Simulation summary

Q: What does r2SCAN+rVV10 give for a C atom (bonded to 2 H, O and C; one of 5 alike) of intact adsorbed Ta(OEt)5 on hydroxyl-covered (0001) face of alpha-Al2O3 bearing 15.3 bridged OH groups per square nanometre (coverage 0.73 per nm²)?
A: The bond length C-H is 1.10 Å, the bond length C-O is 1.42 Å, the bond length C-C is 1.52 Å and the height above the adsorbate-free surface's top heavy atom is 3.0 Å.

Task: estimate the r2SCAN+rVV10 result for a C atom (bonded to H, 2 C and Hf; one of 5 alike) of intact adsorbed HfCp(NMe2)3 on F-covered Si(100)-p(2×1) with all dimers doubly occupied (one F per dimer Si) (coverage 0.85 per nm²) (remark: partly dissociated, with a bond stretched by over 18%; at best metastable, as a reacted form is lower).
Answer: bond length C-H 1.08 Å, shortest bond length C-C 1.41 Å, longest bond length C-C 1.42 Å, bond length C-Hf 2.53 Å and height above the adsorbate-free surface's top heavy atom 4.2 Å

Task: estimate the r2SCAN+rVV10 result for a C atom (in CH3; bonded to 3 H, and to Ti of the surface) of the adsorbed product of the step InMe3 → InMe2* + Me* on pristine TiN(100) (coverage 0.86 per nm²) (remark: the product may have lower forms).
Answer: bond length C-H 1.10 Å, bond length C-Ti (to the surface) 2.14 Å and height above the adsorbate-free surface's top heavy atom 2.3 Å

Q: What does r2SCAN+rVV10 give for a C atom (in C4H10AlO; bonded to 3 H and C; one of 2 alike) of the adsorbed product of the step O-H* + AlMe2(OiPr) → O-AlMe(OiPr)* + CH4 on amorphous HfO2 surface with OH at an areal density of 6.7 nm⁻² (coverage 0.84 per nm²) (remark: one small patch, and a learned potential made the glass; the product may have lower forms)?
A: The bond length C-H is 1.09 Å, the bond length C-C is 1.52 Å and the height above the adsorbate-free surface's top heavy atom is 1.2 Å.

Task: estimate the r2SCAN+rVV10 result for a C atom (bonded to H and 2 C, and to 3 Mo of the surface; one of 2 alike) of intact adsorbed NiCp2 on adsorbate-free Mo (110) facet (coverage 0.89 per nm²) (remark: partly dissociated, with a bond stretched by over 18%; at best metastable, as a reacted form is lower).
Answer: bond length C-H 1.10 Å, shortest bond length C-C 1.47 Å, longest bond length C-C 1.51 Å, shortest bond length C-Mo (to the surface) 2.49 Å, longest bond length C-Mo (to the surface) 2.56 Å and height above the adsorbate-free surface's top heavy atom 1.9 Å

Task: estimate the r2SCAN+rVV10 result for a C atom (bonded to 2 H, O and C; one of 4 alike) of intact adsorbed Si(OEt)4 on bare, unpassivated (-111) surface of the monoclinic polymorph of ZrO2 (coverage 0.75 per nm²).
Answer: bond length C-H 1.09 Å, bond length C-O 1.44 Å, bond length C-C 1.51 Å and height above the adsorbate-free surface's top heavy atom 2.2 Å

Q: What does r2SCAN+rVV10 give for a C atom (in C12H21O2Ti; bonded to 3 H and C; one of 5 alike) of the adsorbed product of the step O-H* + Ti(C5Me5)(OMe)3 → O-Ti(C5Me5)(OMe)2* + MeOH on hydroxylated anatase TiO2(001), with 4.7 terminal OH per nm² (coverage 0.78 per nm²) (remark: the real surface's full reconstruction is left out; the product may have lower forms)?
A: The bond length C-H is 1.09 Å, the bond length C-C is 1.49 Å and the height above the adsorbate-free surface's top heavy atom is 4.2 Å.

Task: estimate the r2SCAN+rVV10 result for a C atom (in C7H12NOZr; bonded to H, 2 C and Zr; one of 5 alike) of the adsorbed product of the step O-Zr(C5H5)(NMe2)2* + H2O → O-Zr(C5H5)(NMe2)(OH)* + HNMe2 (earlier: ZrCp(NMe2)3 binds at O-H and loses NMe2 as HNMe2) on amorphous Ta2O5 surface with OH at an areal density of 4.7 nm⁻² (coverage 0.79 per nm²) (remark: one small patch, and a learned potential made the glass; the surface is metastable, as it has a lower form; the product may have lower forms).
Answer: bond length C-H 1.08 Å, shortest bond length C-C 1.41 Å, longest bond length C-C 1.42 Å, bond length C-Zr 2.51 Å and height above the adsorbate-free surface's top heavy atom 1.6 Å

Q: What does r2SCAN+rVV10 give for a C atom (bonded to H, 2 C and Mg; one of 2 alike) of intact adsorbed MgCp2 on bare W(110) (coverage 0.88 per nm²) (remark: partly dissociated, with a bond stretched by over 18%)?
A: The bond length C-H is 1.09 Å, the shortest bond length C-C is 1.37 Å, the longest bond length C-C is 1.47 Å, the bond length C-Mg is 2.25 Å and the height above the adsorbate-free surface's top heavy atom is 3.5 Å.

Task: estimate the r2SCAN+rVV10 result for a C atom (in C6H6N; bonded to H and 2 C; one of 5 alike) of reacted aniline (split into C7H9N (with CH3 from the slab, with no bond to the surface) and H (on O)) on α-cristobalite-type SiO2(101) with a surface OCH3 concentration of 4.9 × 10¹⁸ m⁻² (coverage 0.61 per nm²) (remark: other products may be lower).
Answer: bond length C-H 1.08 Å, shortest bond length C-C 1.39 Å, longest bond length C-C 1.40 Å and height above the adsorbate-free surface's top heavy atom 2.9 Å